Calculated properties

Calculations on Sn₃SiGe [R3m, no. 160] with r²SCAN+D3(BJ)-ATM yield a Sn₃Ge₂–Sn₃Si₂ mixing energy (R3m endmembers as reference) of 2.628 meV per atom.